First-principles data

DFT-r2SCAN run on NbPt3Al2 [P4/mmm], (101) surface, 8.2 Å film finished: WF = 4.48 eV
rev-vdW-DF2 run on SnSeTe, In replacing Sn in a sheet, site fraction 1/8 (remark: doubtful) finished: WF = 5.54 eV